compound  case  method  remark  intensity-weighted mean harmonic frequency [1/cm]
(101) surface of α-cristobalite SiO2 with 4.9 Q³ silanols/nm²  band of the Si-O stretch of OH bonded to Si (2 modes per cell) at the reacting site before the step Hf-O-H* + GaMe3 → Hf-O-GaMe2* + CH4 (earlier: HfCl4 binds at O-H and loses Cl as HCl, then H2O replaces the grafted group's Cl with OH, releasing HCl (three times)), 1.6 nm² cell  DFT-PBEsol  such values missed their lab check in r2SCAN+rVV10  942